First-principles data

| crystal | space group | functional | result |
|---|---|---|---|
| B4PN3 | Cm, monoclinic | DFT-LDA | mean N–neighbor distance (4 nearest neighbors) 1.623 Å; mean P–neighbor distance (4 nearest neighbors) 1.810 Å |
| In2Ga2AsN3 | Fmm2, orthorhombic | DFT (PBEsol) | mean N–neighbor distance (4 nearest neighbors) 2.103 Å |